First-principles data

Q: What does r2SCAN give for a Si–N defect pair (Si_Ga–N_i) in GaN (charge +1, Cs symmetry, local vibrational mode: the 3rd highest of 11, mainly a stretch of N-Si)?
A: The normalized kinetic energy distribution (KED) weight in the mode for a neighboring N atom 1.76 Å away from the defect's Si is 0.64, the fraction of the mode's kinetic energy localized on the defect's Si atom is 0.24 and the tilt of the defect Si atom's oscillation direction away from the c-axis is 71 deg.